Simulation summary

compound  space group  case  functional  remark  m_h* (harmonic average over directions) [m₀]
ordered CuBr₀.₅I₀.₅  R3m  -  PBEsol  -  0.369
TaNbO₅  Pmm2  -  PBE  -  1.892
MgCd₂Zn₃O₆  C222  under biaxial strain of -1% in the (010) plane  PBEsol+D3  -  0.353
Cd₂Sc₂InGaO₈  C2/m  under biaxial strain of -3% in the (010) plane  WC  doubtful  1.384